formula & space group & case & method & remark & result \\
\hline
CrB-type NbB & - & - & LDA & - & density of states N(E) averaged over approximately E_F ± 0.2 eV 0.239 states/eV per atom; average Fermi velocity 6.020 10⁵ m/s \\
tetragonal CaSc2Pt3 & No. 123 & - & OFR2 & - & density of states N(E) averaged over approximately E_F ± 0.2 eV 0.544 states/eV per atom \\
trigonal ordered Mg0.5Hg0.25Zn0.25S & No. 156 & - & HISS & - & theoretical VBM–CBM gap 2.61 eV \\
cubic LiYPdGe & No. 216 & - & PBEsol+DMFT & - & max. long-lived d moment (PM state) 0.000 Bohr magnetons; largest equal-time local magnetic moment of any d shell 0.770 Bohr magnetons \\
cubic Ca6HfS8 & No. 225 & - & r2SCAN & - & unit-cell parameter a 11.30 Å; density 3.111 g cm⁻³; average nearest-neighbor distance ⟨d_NN⟩ 2.710 Å; average distance from S to its 5 nearest neighbors 2.794 Å \\
In3Ga2P5 & R3m & - & PET-OMat-S (machine-learned potential) & - & Hill-averaged shear modulus G_H 35.27 GPa; VRH-averaged elastic modulus E 89.27 GPa; elastic stiffness constant C11 114.2 GPa; elastic stiffness constant C12 39.66 GPa; elastic stiffness constant C13 33.13 GPa; elastic stiffness constant C33 131.0 GPa \\
hexagonal SrPtGa & No. 187 & - & PBEsol & - & density of states N(E) averaged over approximately E_F ± 0.2 eV 0.581 states/eV per atom; average Fermi velocity 5.578 10⁵ m/s; Hill-averaged shear modulus G_H 17.80 GPa; VRH-averaged elastic modulus E 49.00 GPa; elastic stiffness constant C11 125.0 GPa; elastic stiffness constant C12 101.4 GPa \\
Mg4Se3Te & Cm & - & PBEsol0 & - & theoretical VBM–CBM gap 3.49 eV \\
rhombohedral Au8OF6 & No. 148 & - & PBEsol & - & lowest zone-center optical phonon frequency (negative if imaginary) -116.0 cm-1 \\
tetragonal Na3CdH5 & No. 140 & - & MACE-MPA-0 (machine-learned potential) & - & volume per atom 14.4 Å³/atom \\
tetragonal Li2CdBr4 & No. 111 & - & PBEsol+U+D3(BJ)-ATM & - & static dielectric constant ε_0 5.6 \\
rhombohedral RbSbTe2 & No. 166 & - & r2SCAN & - & volume per atom 37.7 Å³/atom \\
tetragonal PdIrGeSi & No. 99 & - & SG4 & - & density of states N(E) averaged over approximately E_F ± 0.2 eV 0.476 states/eV per atom; average Fermi velocity 5.025 10⁵ m/s \\
ScLa & P-6m2 & - & LDA & - & enthalpy of formation 0.11 eV per atom \\
Ba2IrNiO6 & Fm-3m & - & HSE06 & - & theoretical VBM–CBM gap 1.72 eV \\
Mg4ZnSn & P4/mmm & - & PBEsol & - & electron-phonon resistivity at 300 K 10.1 μΩ·cm \\
orthorhombic ordered AlP0.4As0.4Sb0.2 & No. 44 & - & B3LYP & - & theoretical min. direct gap 2.403 eV \\
rhombohedral Ba2IrCu & No. 160 & biaxially strained by +0.75% in the (0001) plane & HSE06 & doubtful & average Fermi velocity 3.145 10⁵ m/s \\
PtGa & P63/mmc & - & TPSS & - & density of states N(E) averaged over approximately E_F ± 0.2 eV 0.236 states/eV per atom \\
monoclinic ordered SbSe0.5S1.5 & No. 8 & - & r²SCAN+rVV10 & doubtful: it includes the strain energy of another functional's geometry & mixing energy relative to SbSe2 and SbS2 in the C2/m structure -2.544 meV/atom \\
Ta2VFeCo2 & C2/m & - & HSE06 & - & theoretical VBM–CBM gap 0.00 eV \\
monoclinic Ba2LaTaO6 & No. 12 & under biaxial strain of -3% in the (001) plane, other dimensions fixed & r²SCAN+D3(BJ) & without LO-TO splitting & highest Γ-point phonon frequency 838 cm-1 \\
hexagonal YAuIn & No. 189 & - & PBEsol & - & density of states N(E) averaged over approximately E_F ± 0.2 eV 0.353 states/eV per atom \\
rhombohedral ordered BaGa0.5Al0.5 & No. 160 & - & r²SCAN-L & - & density of states N(E) averaged over approximately E_F ± 0.2 eV 0.603 states/eV per atom \\
CV2 & P-3m1 & - & PBEsol & - & electron-phonon resistivity at 300 K 28.3 μΩ·cm \\
hexagonal BaCuP & No. 187 & - & vdW-DF2 & doubtful: the gap is so narrow that the bands may be crossed or inverted & theoretical min. direct gap 0.558 eV \\
orthorhombic ordered MnAl0.5In1.5 & No. 69 & - & PBEsol & - & ν_VRH 0.236; polycrystalline longitudinal elastic wave velocity v_l 4.774 km/s; speed of sound (shear waves, polycrystal) 2.807 km/s; elastic-constant Debye temperature T_D 345.9 K \\
orthorhombic Al3P2As & No. 21 & pressurized to 4.5 GPa & PBEsol & without LO-TO splitting & highest Γ-point phonon frequency 459 cm-1 \\
rhombohedral MgSnSbBi & No. 160 & - & r2SCAN & - & density of states N(E) averaged over approximately E_F ± 0.2 eV 0.199 states/eV per atom; average Fermi velocity 3.667 10⁵ m/s \\
trigonal KIrS2 & No. 164 & - & PBEsol0 & - & lowest zone-center optical phonon frequency (negative if imaginary) 103.3 cm-1 \\
orthorhombic InNbO4 & No. 18 & - & r2SCAN & - & lowest zone-center optical phonon frequency (negative if imaginary) 51.15 cm-1 \\
rhombohedral BePb4S5 & No. 166 & - & r2SCAN & - & enthalpy of formation -0.54 eV per atom \\